At the HSE level, C on S's site next to F on S's site in 2H-MoS2 (space group P63/mmc) (2H polytype, at the measured lattice, charge -1, Cs symmetry) shows a ⟨d(C–Mo)⟩ over 3 Mo neighbors of the defect C of 1.965 Å and a ⟨d(F–Mo)⟩ over 2 Mo neighbors of the defect F of 2.200 Å.